{"formula": "YCI", "sg": "C2/m", "case": "r2SCAN structure, axes b < a < c", "xc": "DFT-PBEsol", "remark": "without dispersion, so weakly bound layers or chains may lie too far apart", "product ρλ of resistivity and mean free path (constant mean free path, from the conductivity's mean over directions) [×10⁻¹⁶ Ω m²]": 41.8}
{"formula": "Li3Pd", "sg": "Fm-3m, no. 225", "case": "r2SCAN-optimized geometry", "xc": "r²SCAN+SOC", "product ρλ of resistivity and mean free path (constant mean free path) [×10⁻¹⁶ Ω m²]": 13.2}